Computed values

| crystal | case | method | remark | hop length [angstrom] | largest net host-atom displacement for the hop across the barrier [angstrom] | ETS − E(shallower site) for that single hop at coarser settings [eV] | ETS − E(deeper site) for that single hop at coarser settings [eV] |
|---|---|---|---|---|---|---|---|
| organosilicate glass (SiCOH) with 25% of the bridging O atoms replaced by CH2 (Si32C16O48H32 supercell) | one H2 molecule, at the bottleneck of one cell, ring of 8 Si, 2 C and 6 O atoms, centered 1.54 Å from the nearest atom of the unperturbed glass, shortest contact H–H 2.17 Å | r2SCAN+rVV10 | the glass is a bond-switching model; the top is approximate, as no saddle converged | 8.3 | 0.0 | 0.33 | 0.36 |
| amorphous SiO2 | one CO2 molecule, at one cell's bottleneck, in a ring of 9 Si and 9 O atoms, centred 2.19 Å from the nearest atom of the undisturbed glass, closest contact C to O 2.53 Å | r2SCAN+rVV10 | a learned potential made the glass | 2.9 | 0.4 | 0.18 | 0.83 |
| Al3O3N in non-crystalline form | one H2 molecule, closest guest–host pair H···O at 1.71 Å, in one cell's bottleneck, bounded by a ring of 5 Al, 2 N and 3 O and centred 1.67 Å from the nearest atom of the glass without the guest | r2SCAN+rVV10 | a learned potential made the glass; bonds of the glass change; for the intact gas, which may also react with the glass | 3.4 | 0.5 | 0.84 | 1.53 |
| SiO2 glass with six Si atoms per OH group (represented by Si36O75H6) | one He atom, at one supercell's bottleneck, ringed by 9 Si and 9 O atoms and centred 2.05 Å from the nearest atom of the empty host, with a closest He–O contact of 2.33 Å | r2SCAN+rVV10 | the glass is a bond-switching model | 5.0 | 0.5 | 0.15 | 0.33 |
| low-k organosilicate glass (SiCOH) with a 1:3 CH3:Si ratio (Si30C10O55H30 supercell) | one Ne atom, at the diffusion-path bottleneck for a single cell, surrounding ring of 13 Si and 13 O, nearest atom of the undisturbed glass 1.55 Å from the centre, closest gas–glass pair Ne–H at 2.25 Å | r2SCAN+rVV10 | the glass is a bond-switching model | 5.1 | 0.2 | 0.22 | 0.29 |
| a-BN with sp² hybridization | one Ar atom, at one supercell's bottleneck, ringed by 9 B and 9 N atoms and centred 2.13 Å from the nearest atom of the empty host, with a closest Ar–N contact of 2.53 Å | r2SCAN+rVV10 | the glass is a bond-switching model; bonds of the glass change | 6.0 | 0.3 | 1.05 | 1.42 |
| Si40O40N18C10H14 model of amorphous SiOCN with 11 at.% hydrogen | one CO2 molecule, at one cell's bottleneck, in a ring of 11 Si, 1 C, 3 N and 7 O atoms, centred 2.17 Å from the nearest atom of the undisturbed glass, closest contact C to H 2.32 Å | r2SCAN+rVV10 | the glass is a bond-switching model; for the intact gas, which may also react with the glass | 4.6 | 0.4 | 0.32 | 0.40 |
| amorphous SiO_x (x = 1.5) in a supercell of composition Si44O66 | one H2O molecule, at one supercell's bottleneck, ringed by 6 Si and 6 O atoms and centred 2.13 Å from the nearest atom of the empty host, with a closest H–O contact of 1.79 Å | r2SCAN+rVV10 | the glass is a bond-switching model | 6.5 | 0.1 | 1.23 | 1.32 |
| Si36F8O68 model of FSG (SiOF) containing 7 atom % F | one Kr atom, at one supercell's bottleneck, ringed by 8 Si and 8 O atoms and centred 2.41 Å from the nearest atom of the empty host, with a closest Kr–O contact of 2.83 Å | r2SCAN+rVV10 | the glass is a bond-switching model | 4.6 | 0.4 | 0.18 | 1.00 |
| H12Si108 model of a-Si:H with 10% H | one H2 molecule, bottleneck of one supercell, 12-atom Si ring, centered 1.46 Å from the nearest atom of the pristine host, shortest guest–host distance 1.70 Å for H···H | r2SCAN+rVV10 | a learned potential made the glass; for the intact gas, which may also react with the glass | 3.2 | 0.9 | 0.59 | 0.60 |
| Si22C22O33H66 model of organosilicate glass (SiCOH) with a methyl-to-silicon ratio of 1 | one HF molecule, closest guest–host pair H···O at 1.54 Å, in one cell's bottleneck centred 1.32 Å from the nearest atom of the glass without the guest | r2SCAN+rVV10 | the glass is a bond-switching model; a lower path may be missing | 5.0 | 1.6 | 0.23 | 0.34 |
| P-doped silica glass (PSG, atomic P/Si = 1/8, Si32P4O74 supercell) | one Xe atom, closest guest–host pair Xe···O at 3.06 Å, in one cell's bottleneck centred 2.83 Å from the nearest atom of the glass without the guest | r2SCAN+rVV10 | the glass is a bond-switching model; bonds of the glass change; the gas only turns or shifts at the saddle; counted from a lower form of the glass | 0.1 | 2.3 | 0.82 | 0.98 |
| amorphous SiC:H dielectric whose H atomic fraction is 42% (represented by Si40C44H60) | one triplet O2 molecule, closest guest–host pair O···H at 2.11 Å, in one cell's bottleneck centred 1.46 Å from the nearest atom of the glass without the guest | r2SCAN+rVV10 | the glass is a bond-switching model; the search can miss sites where the gas takes an electron or reacts; the gas is partly an ion, which semilocal DFT favours; another electronic state may be lower | 2.7 | 0.7 | 0.20 | 0.87 |
| porous OSG (SiCOH) network of composition Si27C18O45H54 with three Si atoms for every two methyl groups | one N2 molecule, closest guest–host pair N···H at 2.87 Å, in one cell's bottleneck centred 2.82 Å from the nearest atom of the glass without the guest | r2SCAN+rVV10 | the glass is a bond-switching model; a lower path may be missing; the top is approximate, as no saddle converged | 0.8 | 0.1 | 0.00 | 0.00 |
| amorphous Si42C10O64 cell representing H-free SiOC with 9 at.% C | one H2 molecule, closest guest–host pair H···O at 2.20 Å, in one cell's bottleneck, bounded by a ring of 10 Si, 1 C and 9 O and centred 2.33 Å from the nearest atom of the glass without the guest | r2SCAN+rVV10 | the glass is a bond-switching model | 4.6 | 0.1 | 0.25 | 0.25 |
| Si28B6P4O75 model of BPSG with three B and two P for every 14 Si | one H2 molecule, one cell's bottleneck, 5 Si/3 B/2 P/10 O ring, center 1.93 Å from nearest pristine-glass atom, min. contact 2.23 Å (H–O) | r2SCAN+rVV10 | the glass is a bond-switching model | 3.2 | 0.4 | 0.01 | 0.51 |
| Si36N22C28H54 model of a-SiCN:H at 39 at% H | one NO molecule, closest guest–host pair N···H at 2.21 Å, in one cell's bottleneck centred 2.06 Å from the nearest atom of the glass without the guest | r2SCAN+rVV10 | the glass is a bond-switching model; the search can miss sites where the gas takes an electron or reacts; the barrier is only a lower bound for its path; the top is approximate, as no saddle converged | 2.6 | 0.7 | 0.01 | 0.25 |
| hydrogenated amorphous silicon nitride (SiN:H) with 20% H (modelled as Si44N62H26) | one H2 molecule, at one cell's bottleneck, in a ring of 8 Si and 8 N atoms, centred 1.86 Å from the nearest atom of the undisturbed glass, closest contact H to N 1.91 Å | r2SCAN+rVV10 | the glass is a bond-switching model | 6.2 | 0.2 | 0.56 | 0.88 |
| Si2N2O in non-crystalline form | one H2O molecule, closest guest–host pair H···O at 1.47 Å, in one cell's bottleneck, bounded by a ring of 6 Si, 3 N and 3 O and centred 1.4 Å from the nearest atom of the glass without the guest | r2SCAN+rVV10 | a learned potential made the glass; for the intact gas, which may also react with the glass | 6.6 | 0.4 | 4.16 | 5.00 |
| amorphous Ta2O5 | one N2 molecule, at one cell's bottleneck, in a ring of 5 Ta and 5 O atoms, centred 1.31 Å from the nearest atom of the undisturbed glass, closest contact N to O 2.41 Å | r2SCAN+rVV10 | a learned potential made the glass; bonds of the glass change | 5.8 | 2.2 | 1.38 | 2.93 |
| hydrogenated amorphous carbon with 36 atomic percent hydrogen (simulated as C96H54) | one He atom, bottleneck of a single cell, C21 ring, center 1.48 Å from nearest unperturbed host atom, min. contact He–H 1.77 Å | r2SCAN+rVV10 | the glass is a bond-switching model | 4.7 | 0.1 | 0.42 | 0.53 |
| Si4O5N2 in non-crystalline form | one triplet O2 molecule, one simulation cell's bottleneck, Si7N3O4 ring, centered 2.1 Å from the closest atom of the pristine glass, closest contact O···O = 2.40 Å | r2SCAN+rVV10 | a learned potential made the glass; the search can miss sites where the gas takes an electron or reacts | 7.3 | 0.1 | 1.47 | 1.86 |
| Si46N32C26H28 model of a-SiCN:H at 21 at% H | one triplet O2 molecule, one cell's bottleneck, ring composition 8 Si, 4 C, 4 N, center 1.68 Å from the nearest unperturbed host atom, shortest guest–host distance 1.87 Å (O–H) | r2SCAN+rVV10 | the glass is a bond-switching model; the search can miss sites where the gas takes an electron or reacts; for the intact gas, which may also react with the glass | 5.4 | 0.4 | 0.11 | 1.44 |
| Si28B24N54C8H10 model of amorphous SiBCN with 8 at.% hydrogen | one Kr atom, bottleneck site of one cell, centred 1.6 Å from the nearest atom of the original gas-free glass, encircled by 4 Si, 3 B and 7 N ring atoms, nearest contact krypton to boron at 2.17 Å | r2SCAN+rVV10 | the glass is a bond-switching model | 6.4 | 1.4 | 3.53 | 3.72 |